Q: What does r2SCAN give for an O atom (bonded to 2 Ga and 2 Zn; 2.42 Å from the defect) at interstitial H (charge -1; as H on metal; nearest metals Ga at 1.7 Å, Zn at 1.8 Å, Ga at 2.2 Å, Zn at 3.0 Å and Ga at 3.1 Å) in amorphous Ga-Zn oxide (Ga:Zn = 2:1) (remark: such values missed their lab check; a learned potential made the glass; usually not the lowest form at this charge)?
A: The quadrupole coupling C_Q of ¹⁷O is -2.89 MHz and the field-gradient asymmetry η is 0.37.

Q: What does r2SCAN give for an O atom (bonded to 2 In and 2 Zn; 3.39 Å from the defect) at interstitial H (charge +1; as a hydroxyl; nearest metals In at 2.6 Å, In at 2.7 Å, In at 3.0 Å, In at 3.1 Å and In at 3.1 Å) in indium zinc oxide (amorphous, 2 In per 1 Zn) (remark: such values missed their lab check; a learned potential made the glass; includes a lasting rearrangement of the glass; the sign means little, as η is near 1)?
A: The quadrupole coupling C_Q of ¹⁷O is -2.45 MHz and the field-gradient asymmetry η is 0.94.

Q: What does LAK on r2SCAN geometries give for an O atom (bonded to 2 Ga and 1 Zn; 2.37 Å from the defect) at interstitial H (charge -1; as H on metal; nearest metals Ga at 1.6 Å, Zn at 1.8 Å, Ga at 3.1 Å, In at 3.2 Å and Ga at 3.3 Å) in amorphous In-Ga-Zn oxide (In:Ga:Zn = 1:3:2) (remark: such values missed their lab check; a learned potential made the glass; usually not the lowest form at this charge)?
A: The quadrupole coupling C_Q of ¹⁷O is 5.04 MHz.

Task: estimate the LAK on r2SCAN geometries result for an O atom (bonded to 2 In and 1 Ga; 2.48 Å from the defect) at interstitial H (charge +1; as a hydroxyl; nearest metals Ga at 2.4 Å, In at 2.6 Å, Ga at 2.9 Å, In at 2.9 Å and In at 3.1 Å) in indium gallium oxide (amorphous, 2 In per 1 Ga) (remark: such values missed their lab check; a learned potential made the glass).
Answer: quadrupole coupling C_Q of ¹⁷O 4.94 MHz

Q: What does HSE06 on r2SCAN geometries give for an O atom (bonded to 3 In and 1 Zn; 2.94 Å from the defect) at an O vacancy holding two H (charge 0; as two H on metals; the missing O was bonded to 2 In and 2 Zn; nearest metals Zn at 1.9 Å, In at 2.2 Å, In at 2.5 Å, Zn at 2.7 Å and Zn at 3.6 Å) in indium zinc oxide (amorphous, 1 In per 5 Zn) (remark: such values missed their lab check; a learned potential made the glass)?
A: The quadrupole coupling C_Q of ¹⁷O is 2.67 MHz.

Task: estimate the LAK on r2SCAN geometries result for an O atom (bonded to 3 Ga; 2.53 Å from the defect) at interstitial H (charge -1; as H on metal; nearest metals Zn at 1.6 Å, Ga at 1.8 Å, Ga at 2.4 Å, Ga at 2.8 Å and Ga at 2.9 Å) in amorphous In-Ga-Zn oxide (In:Ga:Zn = 1:4:1) (remark: such values missed their lab check; a learned potential made the glass; usually not the lowest form at this charge; includes a lasting rearrangement of the glass).
Answer: quadrupole coupling C_Q of ¹⁷O 5.89 MHz

Task: estimate the r2SCAN result for an O atom (bonded to 1 In and 2 Ga at 1.85 to 2.11 Å) in indium gallium oxide (amorphous, 1 In per 1 Ga) (sample 7, generated by quenching, no defect introduced) (remark: such values missed their lab check; a learned potential made the glass).
Answer: quadrupole coupling C_Q of ¹⁷O 6.15 MHz and field-gradient asymmetry η 0.28

Q: What does LAK on r2SCAN geometries give for an O atom (bonded to 1 In, 1 Ga and 1 Zn; to 2 Ga and 1 Zn without the defect; 2.79 Å from the defect) at interstitial H (charge +1; as a hydroxyl; nearest metals Ga at 2.3 Å, In at 2.5 Å, Zn at 2.5 Å, In at 2.8 Å and In at 3.4 Å) in amorphous InGaZnO4 (remark: such values missed their lab check; a learned potential made the glass; includes a lasting rearrangement of the glass; the sign means little, as η is near 1)?
A: The quadrupole coupling C_Q of ¹⁷O is 4.22 MHz.

Q: What does HSE06 on r2SCAN geometries give for an O atom (bonded to 1 In and 2 Ga; 3.94 Å from the defect) at an O vacancy (charge +2; the missing O was bonded to 2 In and 2 Zn; nearest metals In at 1.8 Å, Zn at 2.0 Å, Zn at 2.3 Å, In at 3.0 Å and Ga at 3.3 Å) in amorphous In-Ga-Zn-O (In:Ga:Zn = 2:3:1) (remark: such values missed their lab check; a learned potential made the glass; the sign means little, as η is near 1)?
A: The quadrupole coupling C_Q of ¹⁷O is 4.45 MHz.

Q: What does LAK on r2SCAN geometries give for an O atom (bonded to 3 Ga; 3.41 Å from the defect) at interstitial H (charge +1; as a hydroxyl; nearest metals Ga at 2.4 Å, In at 2.6 Å, Ga at 3.1 Å, Ga at 3.2 Å and In at 3.2 Å) in amorphous In-Ga oxide (In:Ga = 1:2) (remark: such values missed their lab check; a learned potential made the glass; includes a lasting rearrangement of the glass)?
A: The quadrupole coupling C_Q of ¹⁷O is 4.63 MHz.

Task: estimate the LAK on r2SCAN geometries result for an O atom (neighbours Ga at 1.81 Å (which has 4 O), Zn at 1.95 Å (4 O), Zn at 1.95 Å (4 O); 3.18 Å from the defect) at an O vacancy holding one H (charge +1; as H on metal; the missing O was bonded to 1 Ga and 3 Zn; nearest metals Zn at 1.7 Å, Zn at 2.1 Å, Zn at 2.2 Å, Ga at 3.0 Å and Zn at 3.4 Å) in gallium zinc oxide (amorphous, 1 Ga per 5 Zn) (remark: such values missed their lab check; a learned potential made the glass; the sign means little, as η is near 1).
Answer: quadrupole coupling C_Q of ¹⁷O -5.17 MHz and field-gradient asymmetry η 0.95

Q: What does HSE06 on r2SCAN geometries give for an O atom (bonded to 3 Ga; 2.82 Å from the defect) at an O vacancy (charge +2; the missing O was bonded to 3 Ga; nearest metals Ga at 2.0 Å, Ga at 2.0 Å, Ga at 2.3 Å, Ga at 2.8 Å and Ga at 3.0 Å) in indium gallium oxide (amorphous, 1 In per 5 Ga) (remark: such values missed their lab check; a learned potential made the glass)?
A: The quadrupole coupling C_Q of ¹⁷O is 4.81 MHz.